Computed values

| formula | system | theory | remark | result |
|---|---|---|---|---|
| one Re atom on a free-standing octahedral (1T) HfS<sub>2</sub> monolayer missing one S atom from its upper face | as adsorbed, bottom-side approach | r2SCAN+rVV10 | this method missed its lab check | z − z<sub>mid</sub>, with z<sub>mid</sub> the mid-plane of the sheet -1.68 Å |
| one Ga atom on substrate-free monolayer 1H-MoTe<sub>2</sub> with an isolated O_Te point defect in the top Te sublayer | adsorption from the upper side, relaxed | r2SCAN+rVV10 | this method missed its lab check | z − z<sub>mid</sub>, with z<sub>mid</sub> the mid-plane of the sheet 2.99 Å |
| one S atom on free-standing monolayer 1H-MoS2 with O in place of one S of the upper face | at a site where it displaces an atom of the sheet | r2SCAN+rVV10 | bonds of the sheet break open | guest height above the sheet's central plane 1.46 Å; lateral offset from the center of the defect 0.00 Å; distance d(S–O) from the guest S to the sheet's closest O 1.47 Å; distance d(S–Mo) from the guest S to the sheet's closest Mo 2.38 Å |
| one Ca atom on a free-standing octahedral (1T) PtSe<sub>2</sub> monolayer missing one Se atom from its upper face | adsorption from the upper side, relaxed | r2SCAN+rVV10 | this method missed its lab check | z − z<sub>mid</sub>, with z<sub>mid</sub> the mid-plane of the sheet 1.81 Å |
| Ga/1H-WSe<sub>2</sub> free-standing monolayer with two adjacent top-face Se monovacancies (one Ga atom) | at the saddle point for penetration through the sheet | r2SCAN+rVV10 | - | z − z<sub>mid</sub>, with z<sub>mid</sub> the mid-plane of the sheet -2.23 Å; q<sub>Bader</sub>(Ga) 0.71 e; Hirshfeld spin moment of Ga 0.19 μB; total spin moment M<sub>tot</sub> 1 μB; shortest Ga–Se interatomic distance 2.25 Å; shortest Ga–W interatomic distance 2.53 Å |
| one Cs atom on a substrate-free GaSe single layer with an isolated Se vacancy in the uppermost Se plane | adsorption from the upper side, relaxed | r2SCAN+rVV10 | this method missed its lab check | z − z<sub>mid</sub>, with z<sub>mid</sub> the mid-plane of the sheet 4.62 Å |